Computed values

Task: estimate the DFT (PBEsol) result for a Ta dopant on a Ti site (Ta_Ti) (site 5 of 5) in VTi7Si8 (Pmmm, orthorhombic) (1 in every 14 substituted).
Answer: density of states N(E) averaged over approximately EF ± 0.4 eV 0.639 states/eV per atom

Task: estimate the DFT (PBEsol) result for W2S5O (C2/m, monoclinic).
Answer: G_Hill 14.46 GPa, Young's modulus E in the Hill approximation 37.35 GPa, VRH Poisson's ratio 0.291, speed of sound (longitudinal, polycrystalline) 3.348 km s⁻¹, aggregate shear-wave velocity VS 1.817 km s⁻¹ and ΘD (elastic) 204.3 K

Q: What does DFT (PBEsol) give for Ti2O3 (Pbcn, orthorhombic)?
A: The formation energy from the elements is -2.95 eV per atom.
Experiment gives Ti2O3 (R-3c) a formation enthalpy of -1518 kJ/mol (298 K).

Q: What does DFT-LDA give for the (0001) surface of Cu3Si (P63/mmc) (8.1 Å film)?
A: The density of states N(E) averaged over approximately EF ± 0.2 eV is 0.264 states/eV per atom.

Q: What does HSE06 hybrid DFT give for a Mo4Ti(0001) slab (R-3m, rhombohedral) (slab thickness = 13.6 Å)?
A: The calculated energy gap is 0.00 eV.

Q: What does PET-OMat-S (machine-learned potential) give for the (001) surface of Ni2Al5 (C2/c) (13.2 Å film)?
A: The E_surf is 1.50 J/m^2.

Task: estimate the r2SCAN-L result for Cu15GaPt16 (R-3m, rhombohedral).
Answer: density of states N(E) averaged over approximately EF ± 0.4 eV 0.495 states/eV per atom

Q: What does SevenNet-0 (machine-learned potential) give for a neutral Sn vacancy defect (Vac_Sn) (next to 3 Au and 3 Cu) in Sn4In2CuAu (P3m1, trigonal) (pure-element reservoirs, 32-atom supercell)?
A: The E_form is 0.83 eV.

Q: What does DFT-LDA give for a Mn dopant on a Fe site (Mn_Fe) in Al9Fe2Ba (P6/mmm, hexagonal) (1 in every 4 substituted)?
A: The density of states N(E) averaged over approximately EF ± 0.4 eV is 0.623 states/eV per atom, the total magnetization of the cell is 0.000 Bohr magnetons and the largest on-site spin moment is 0.000 Bohr magnetons.

Q: What does DFT-LDA give for the (100) surface of Pb5Se2Te3 (Immm) (8.9 Å film) (remark: doubtful: the cells may differ in a second way, such as a distortion that only some of them made, so their differences needn't come from the stated change)?
A: The calculated minimum vertical band gap is 0.794 eV.

Task: estimate the r2SCAN meta-GGA result for In substituting for Sn (site 5 of 6) in Sn3GeSi2 (P3m1) (1 in 18).
Answer: length of lattice vector a 4.267 Å, lattice parameter c 21.06 Å, mean dopant-site bond length (CN = 4) 2.650 Å and ΔV_atom/V_atom -0.094 %

Task: estimate the DFT (PBEsol) result for W6Si3CN2 (P2).
Answer: incompressibility 273 GPa

Q: What does r2SCAN meta-GGA give for a neutral Ge-on-Mn antisite (Ge_Mn) (site 2 of 3) in Co6Mn5Ge (Immm, orthorhombic) (supercell of 24 atoms)?
A: The density of states N(E) averaged over approximately EF ± 0.4 eV is 0.620 states/eV per atom, the spin polarization near the Fermi level is 48.61 %, the total magnetization of the cell is 39.08 Bohr magnetons and the largest on-site spin moment is 3.173 Bohr magnetons.

Q: What does HSE06+D3 give for a freestanding sheet of CdI2 (P-3m1, trigonal) (4-layer stack)?
A: The average nearest-neighbor distance is 3.001 Å, the thickness between the outermost atoms is 24.43 Å and the mean interlayer d-spacing is 7.004 Å.

Q: What does vdW-DF2 give for the (11-20) surface of Cs2LiCrBr6 (P-3m1) (11.2 Å film)?
A: The net spin moment is 0.30 μ_B/atom.

Task: estimate the DFT (PBEsol) result for the (11-20) surface of TiMo2 (P-3m1) (8.8 Å film).
Answer: density of states N(E) averaged over approximately EF ± 0.2 eV 1.091 states/eV per atom